Simulation summary

| Compound | System | Theory | Remark | Result |
|---|---|---|---|---|
| dimerized Si(100) slab (2×1 reconstruction, one terminal H per dimer atom) | band of the Hf-N stretch of N bonded to two C and Hf (mixed with the rock of CH3 bonded to C; skeletal bend at N bonded to two C and Hf; one mode per cell) at the reacting site after the step Si-H* + Hf(NEt2)4 → Si-Hf(NEt2)3* + HNEt2, 1.2 nm² per periodic cell | r2SCAN+rVV10 | the product may have lower forms | mean length of the stretching bonds 2.010 Å; Cartesian force constant between the bond's two atoms (along the bond) 19.4 eV/Å²; share of the named motion in the band 27 % |
| hydroxylated (1̄11) surface of monoclinic HfO₂ with 2.3 terminal OH/nm² and 2.3 bridging OH/nm² | band of the O-H stretch of OH bonded to two Hf (one mode per cell) at the reacting site after the step O-H* + O-MoO2Cl* → (O)2MoO2* + HCl (earlier: MoO2Cl2 binds at O-H and loses Cl as HCl), 1.3 nm² per periodic cell | GGA-PBEsol | other bonds also changed, which the equation doesn't show; the product may have lower forms | mean length of the stretching bonds 0.970 Å |
| alpha-cristobalite SiO₂ (101) surface carrying 4.9 × 10¹⁴ single silanols/cm² | band of the O-H stretch of hydrogen-bonded OH bonded to Si (one mode per cell) at the reacting site before the step O-Ru(C5H5)* + H2O → O-Ru(OH)* + CpH (earlier: RuCp2 binds at O-H and loses Cp as CpH), 1.6 nm² per periodic cell | rev-vdW-DF2 | - | mean length of the stretching bonds 0.990 Å |
| AlN(10-10), with one NH2 on each top Al and one H on each top N | band of the N-H stretch of hydrogen-bonded NH bonded to three Al (one mode per cell) at the reacting site before the step N-H* + N-Hf(NH2)3* → (N)2Hf(NH2)2* + NH3 (earlier: HfCl4 binds at N-H and loses Cl as HCl, then NH3 replaces the grafted group's Cl with NH2, releasing HCl (three times)), 0.9 nm² cell | r2SCAN+rVV10 | - | mean length of the stretching bonds 1.036 Å; Cartesian force constant between the bond's two atoms (along the bond) 33.8 eV/Å²; hydrogen-bond length from H to N 2.13 Å |
| bare Ir(111) | band of the C-H stretch of CH2 bonded to C and Ir (mixed with the antisymmetric C-H stretch of CH3 bonded to C; the higher in wavenumber of 2 such; one mode per cell) at the reacting site after the step ZnEt* → Zn* + Et* (earlier: ZnEt2 dissociates at its bond to Et), 1.0 nm² cell | r2SCAN+rVV10 | the product may have lower forms | mean length of the stretching bonds 1.096 Å |
| chlorinated α-Al2O3(0001), with 5.1 terminal Cl and 5.1 bridging OH per nm² | band of the antisymmetric Al-O stretch of OH bonded to three Al (7 modes per cell), 1.4 nm² per periodic cell | rev-vdW-DF2 | - | mean length of the stretching bonds 1.850 Å |
| bare (110)-oriented Mo | band of the symmetric Mo-N stretch of N bonded to two C and two Mo (mixed with the motion of the slab's own bonds; one mode per cell) at the reacting site before the step NMe2* → MeN=CH2* + H* (earlier: NMe2 is adsorbed alone), 1.1 nm² per periodic cell | GGA-PBEsol | - | mean length of the stretching bonds 2.185 Å |
| amorphous InGaZnO₄ with a surface OH density of 6.9 nm⁻² | band of the O-H stretch of OH bonded to two Zn (one mode per cell) at the reacting site before the step O-H* + MoO2Cl2 → O-MoO2Cl* + HCl, 1.2 nm² per periodic cell | rev-vdW-DF2 | one small patch, and a learned potential made the glass | mean length of the stretching bonds 0.982 Å |
| a-Si₃N₄ with 4.3 NH₂ sites/nm² and 4.3 NH sites/nm² | band of the symmetric C-H stretch of CH3 bonded to N (mixed with the C-H stretch of CH3 bonded to N; the lower in wavenumber of 2 such; 4 modes per cell) at the reacting site after the step N-H* + Hf(NMe2)4 → N-Hf(NMe2)3* + HNMe2, 1.2 nm² per periodic cell | r2SCAN+rVV10 | one small patch, and a learned potential made the glass; the product may have lower forms | mean length of the stretching bonds 1.103 Å; Cartesian force constant between the bond's two atoms (along the bond) 26.8 eV/Å²; share of the named motion in the band 74 % |